| Formula | Symmetry | Case | Theory | Remark | Electron effective mass m* [mₑ] |
|---|---|---|---|---|---|
| Pb4SSeTe2 | R3m | - | DFT-LDA | doubtful: the gap is so narrow that the bands may be inverted | 0.11 |
| Nb2TaK3O9 | Cmmm | +1% [010] uniaxial strain, lateral dimensions fixed | DFT (PBEsol) | - | 0.39 |
| La5YO9 | P3m1 | +4.5% shear strain between [0001] and [1-100] | DFT (PBE) | doubtful | 1.90 |
| RbLuAsI | R3m | at 4 GPa | DFT (PBEsol) | - | 0.59 |